1. Pd5Se [C2/m], (010) surface, 10.8 Å film: r²SCAN E_surf 1.10 J m⁻²
2. ordered Cd₀.₅Hg₀.₅S [Pna2₁, #33], (100) face, film thickness 7.2 Å: GGA-PBEsol E_surf 0.28 J m⁻²